monoclinic LaCu$_{2}$O$_{4}$ in #15
functional: Boltzmann equation in the hybrid HSE06
HSE06 BTE fraction of phonon thermal conductivity arising from intermode tunneling at room temperature: 2.53 %
HSE06 mean relative line width of the phonon modes at room temperature from the Peierls-Boltzmann equation: 1.25 %

triclinic Cu$_{3}$Nb$_{2}$O$_{8}$ in #2
functional: Boltzmann equation in the hybrid HSE06
HSE06 BTE fraction of phonon thermal conductivity arising from intermode tunneling at room temperature: 7.00 %
HSE06 mean relative line width of the phonon modes at room temperature from the Peierls-Boltzmann equation: 2.40 %

Zn2TaN3 in Cmc21
functional: Boltzmann equation in the hybrid HSE06
HSE06 BTE fraction of phonon thermal conductivity arising from intermode tunneling at room temperature: 0.87 %
anisotropy factor κ$_{lat}$(max)/κ$_{lat}$(min) at room temperature from the BTE with the HSE06 hybrid functional: 1.17
lowest directional lattice thermal conductivity at room temperature from the Boltzmann transport equation with HSE06: 20.47 W m-1 K-1
HSE06 mean relative line width of the phonon modes at room temperature from the Peierls-Boltzmann equation: 0.98 %
average lattice thermal conductivity at room temperature (HSE06): 21.86 W m-1 K-1

orthorhombic Cu$_{2}$Ta$_{4}$O$_{11}$ in #20
functional: Boltzmann equation in the hybrid HSE06
HSE06 BTE fraction of phonon thermal conductivity arising from intermode tunneling at room temperature: 24.89 %
mean relative phonon linewidth at room temperature (HSE06): 2.7 %
average lattice thermal conductivity at room temperature (HSE06): 2.55 W m-1 K-1

monoclinic InGa$_{3}$O$_{6}$ in #8
functional: Boltzmann equation in the hybrid HSE06
HSE06 BTE fraction of phonon thermal conductivity arising from intermode tunneling at room temperature: 14.49 %
anisotropy factor κ$_{lat}$(max)/κ$_{lat}$(min) at room temperature from the BTE with the HSE06 hybrid functional: 2.31
lowest directional lattice thermal conductivity at room temperature from the Boltzmann transport equation with HSE06: 1.86 W m-1 K-1
HSE06 mean relative line width of the phonon modes at room temperature from the Peierls-Boltzmann equation: 3.82 %
average lattice thermal conductivity at room temperature (HSE06): 3 W m-1 K-1

CuSnF6 in P-1
functional: Boltzmann equation in the hybrid HSE06
HSE06 BTE fraction of phonon thermal conductivity arising from intermode tunneling at room temperature: 12.36 %
HSE06 mean relative line width of the phonon modes at room temperature from the Peierls-Boltzmann equation: 4.10 %

monoclinic Sr$_{3}$Ga$_{2}$P$_{4}$ in #15
functional: Boltzmann equation in the hybrid HSE06
HSE06 BTE fraction of phonon thermal conductivity arising from intermode tunneling at room temperature: 8.10 %
anisotropy factor κ$_{lat}$(max)/κ$_{lat}$(min) at room temperature from the BTE with the HSE06 hybrid functional: 1.28
lowest directional lattice thermal conductivity at room temperature from the Boltzmann transport equation with HSE06: 1.90 W m-1 K-1
HSE06 mean relative line width of the phonon modes at room temperature from the Peierls-Boltzmann equation: 1.77 %
average lattice thermal conductivity at room temperature (HSE06): 2.2 W m-1 K-1

monoclinic LiPtAsO$_{5}$ in #15
functional: Boltzmann equation in the hybrid HSE06
HSE06 BTE fraction of phonon thermal conductivity arising from intermode tunneling at room temperature: 2.06 %
mean relative phonon linewidth at room temperature (HSE06): 1.1 %
average lattice thermal conductivity at room temperature from the Boltzmann transport equation (HSE06): 23.35 W m-1 K-1

tetragonal MgNiO$_{2}$ in #141
functional: Boltzmann equation in the hybrid HSE06
HSE06 BTE fraction of phonon thermal conductivity arising from intermode tunneling at room temperature: 1.39 %
HSE06 mean relative line width of the phonon modes at room temperature from the Peierls-Boltzmann equation: 1.14 %

orthorhombic CuBe$_{2}$BS$_{4}$ in #31
functional: Boltzmann equation in the hybrid HSE06
HSE06 BTE fraction of phonon thermal conductivity arising from intermode tunneling at room temperature: 1.32 %
anisotropy factor κ$_{lat}$(max)/κ$_{lat}$(min) at room temperature from the BTE with the HSE06 hybrid functional: 1.19
lowest directional lattice thermal conductivity at room temperature from the Boltzmann transport equation with HSE06: 16.12 W m-1 K-1
HSE06 mean relative line width of the phonon modes at room temperature from the Peierls-Boltzmann equation: 0.87 %
average lattice thermal conductivity at room temperature (HSE06): 17.5 W m-1 K-1

pyrochlore Y$_{2}$Ge$_{2}$O$_{7}$ in #227
functional: Boltzmann equation in the hybrid HSE06
HSE06 BTE fraction of phonon thermal conductivity arising from intermode tunneling at room temperature: 9.66 %
anisotropy factor κ$_{lat}$(max)/κ$_{lat}$(min) at room temperature from the BTE with the HSE06 hybrid functional: 1.00
lowest directional lattice thermal conductivity at room temperature from the Boltzmann transport equation with HSE06: 6.33 W m-1 K-1
HSE06 mean relative line width of the phonon modes at room temperature from the Peierls-Boltzmann equation: 2.48 %
average lattice thermal conductivity at room temperature (HSE06): 6.3 W m-1 K-1

tetragonal Cu$_{2}$MgO$_{4}$ in #141
functional: Boltzmann equation in the hybrid HSE06
HSE06 BTE fraction of phonon thermal conductivity arising from intermode tunneling at room temperature: 2.22 %
anisotropy factor κ$_{lat}$(max)/κ$_{lat}$(min) at room temperature from the BTE with the HSE06 hybrid functional: 7.28
lowest directional lattice thermal conductivity at room temperature from the Boltzmann transport equation with HSE06: 6.53 W m-1 K-1
HSE06 mean relative line width of the phonon modes at room temperature from the Peierls-Boltzmann equation: 0.86 %
average lattice thermal conductivity at room temperature (HSE06): 33.85 W m-1 K-1

monoclinic Sr$_{2}$Bi$_{2}$O$_{5}$ in #11
functional: Boltzmann equation in the hybrid HSE06
HSE06 BTE fraction of phonon thermal conductivity arising from intermode tunneling at room temperature: 9.86 %
anisotropy factor κ$_{lat}$(max)/κ$_{lat}$(min) at room temperature from the BTE with the HSE06 hybrid functional: 2.20
lowest directional lattice thermal conductivity at room temperature from the Boltzmann transport equation with HSE06: 1.36 W m-1 K-1
HSE06 mean relative line width of the phonon modes at room temperature from the Peierls-Boltzmann equation: 3.26 %
average lattice thermal conductivity at room temperature (HSE06): 2.45 W m-1 K-1

protoenstatite (MgSiO$_{3}$)
functional: Boltzmann equation in the hybrid HSE06
HSE06 BTE fraction of phonon thermal conductivity arising from intermode tunneling at room temperature: 18.09 %
anisotropy factor κ$_{lat}$(max)/κ$_{lat}$(min) at room temperature from the BTE with the HSE06 hybrid functional: 2.53
lowest directional lattice thermal conductivity at room temperature from the Boltzmann transport equation with HSE06: 2.97 W m-1 K-1
HSE06 mean relative line width of the phonon modes at room temperature from the Peierls-Boltzmann equation: 1.84 %
average lattice thermal conductivity at room temperature (HSE06): 4.5 W m-1 K-1
measured: MgSiO3 (enstatite, Pbca): thermal conductivity 4.5 W/(m K) (298 K, average of literature measurements, mostly 20-35 C)

monoclinic PbNb$_{2}$O$_{6}$ in #15
functional: Boltzmann equation in the hybrid HSE06
HSE06 BTE fraction of phonon thermal conductivity arising from intermode tunneling at room temperature: 17.10 %
anisotropy factor κ$_{lat}$(max)/κ$_{lat}$(min) at room temperature from the BTE with the HSE06 hybrid functional: 1.79
lowest directional lattice thermal conductivity at room temperature from the Boltzmann transport equation with HSE06: 1.98 W m-1 K-1
mean relative phonon linewidth at room temperature (HSE06): 2.9 %
average lattice thermal conductivity at room temperature from the Boltzmann transport equation (HSE06): 2.76 W m-1 K-1

FeAl3 in P42/mnm
functional: Boltzmann equation in the hybrid HSE06
HSE06 BTE fraction of phonon thermal conductivity arising from intermode tunneling at room temperature: 3.74 %
anisotropy factor κ$_{lat}$(max)/κ$_{lat}$(min) at room temperature from the BTE with the HSE06 hybrid functional: 1.24
lowest directional lattice thermal conductivity at room temperature from the Boltzmann transport equation with HSE06: 8.92 W m-1 K-1
HSE06 mean relative line width of the phonon modes at room temperature from the Peierls-Boltzmann equation: 0.97 %
average lattice thermal conductivity at room temperature (HSE06): 10.3 W m-1 K-1
measured: FeAl3 (C2/m): thermal conductivity 7.95 W/(m K) (thin reaction layer between steel and cast Al)

tetragonal SnGe$_{2}$Si in #122
functional: Boltzmann equation in the hybrid HSE06
HSE06 BTE fraction of phonon thermal conductivity arising from intermode tunneling at room temperature: 1.00 %
anisotropy factor κ$_{lat}$(max)/κ$_{lat}$(min) at room temperature from the BTE with the HSE06 hybrid functional: 1.16
lowest directional lattice thermal conductivity at room temperature from the Boltzmann transport equation with HSE06: 27.20 W m-1 K-1
HSE06 mean relative line width of the phonon modes at room temperature from the Peierls-Boltzmann equation: 0.20 %
average lattice thermal conductivity at room temperature (HSE06): 30.0 W m-1 K-1

orthorhombic ZrSnO$_{4}$ in #65
functional: Boltzmann equation in the hybrid HSE06
HSE06 BTE fraction of phonon thermal conductivity arising from intermode tunneling at room temperature: 0.99 %
anisotropy factor κ$_{lat}$(max)/κ$_{lat}$(min) at room temperature from the BTE with the HSE06 hybrid functional: 1.62
HSE06 lattice thermal conductivity along the least conductive direction at room temperature: 24.8 W m-1 K-1
HSE06 mean relative line width of the phonon modes at room temperature from the Peierls-Boltzmann equation: 1.26 %
average lattice thermal conductivity at room temperature from the Boltzmann transport equation (HSE06): 30.45 W m-1 K-1

Be2SeS in P-4m2
functional: Boltzmann equation in the hybrid HSE06
HSE06 BTE fraction of phonon thermal conductivity arising from intermode tunneling at room temperature: 0.08 %
anisotropy factor κ$_{lat}$(max)/κ$_{lat}$(min) at room temperature from the BTE with the HSE06 hybrid functional: 1.39
lowest directional lattice thermal conductivity at room temperature from the Boltzmann transport equation with HSE06: 66.74 W m-1 K-1
HSE06 mean relative line width of the phonon modes at room temperature from the Peierls-Boltzmann equation: 0.24 %
average lattice thermal conductivity at room temperature (HSE06): 84.0 W m-1 K-1

monoclinic HfSnO$_{4}$ in #15
functional: Boltzmann equation in the hybrid HSE06
HSE06 BTE fraction of phonon thermal conductivity arising from intermode tunneling at room temperature: 8.34 %
anisotropy factor κ$_{lat}$(max)/κ$_{lat}$(min) at room temperature from the BTE with the HSE06 hybrid functional: 1.72
lowest directional lattice thermal conductivity at room temperature from the Boltzmann transport equation with HSE06: 3.95 W m-1 K-1
HSE06 mean relative line width of the phonon modes at room temperature from the Peierls-Boltzmann equation: 2.67 %
average lattice thermal conductivity at room temperature (HSE06): 5.7 W m-1 K-1

orthorhombic ZnMnS$_{2}$ in #33
functional: Boltzmann equation in the hybrid HSE06
HSE06 BTE fraction of phonon thermal conductivity arising from intermode tunneling at room temperature: 1.06 %
HSE06 mean relative line width of the phonon modes at room temperature from the Peierls-Boltzmann equation: 1.81 %

α-BeO
functional: Boltzmann equation in the hybrid HSE06
HSE06 BTE fraction of phonon thermal conductivity arising from intermode tunneling at room temperature: 0.00 %
anisotropy factor κ$_{lat}$(max)/κ$_{lat}$(min) at room temperature from the BTE with the HSE06 hybrid functional: 1.01
lowest directional lattice thermal conductivity at room temperature from the Boltzmann transport equation with HSE06: 386.10 W m-1 K-1
HSE06 mean relative line width of the phonon modes at room temperature from the Peierls-Boltzmann equation: 0.20 %
average lattice thermal conductivity at room temperature (HSE06): 388.93 W m-1 K-1
measured: thermal conductivity 272 W/(m K) (300 K, 99.5% BeO)

FePt2SbO8 in P2
functional: Boltzmann equation in the hybrid HSE06
HSE06 BTE fraction of phonon thermal conductivity arising from intermode tunneling at room temperature: 0.44 %
HSE06 mean relative line width of the phonon modes at room temperature from the Peierls-Boltzmann equation: 0.57 %

Sc4Zr3O12 in P-1
functional: Boltzmann equation in the hybrid HSE06
HSE06 BTE fraction of phonon thermal conductivity arising from intermode tunneling at room temperature: 29.00 %
anisotropy factor κ$_{lat}$(max)/κ$_{lat}$(min) at room temperature from the BTE with the HSE06 hybrid functional: 1.29
lowest directional lattice thermal conductivity at room temperature from the Boltzmann transport equation with HSE06: 3.09 W m-1 K-1
mean relative phonon linewidth at room temperature (HSE06): 3.5 %
average lattice thermal conductivity at room temperature (HSE06): 3.45 W m-1 K-1